DFT results

Crystal & Space group & Method & Computed band gap [eV] & measured \\
\hline
HfNCl & R-3m & DFT-HSE06 & 3.33 & band gap = 3.5 eV (β, indirect, approximate) \\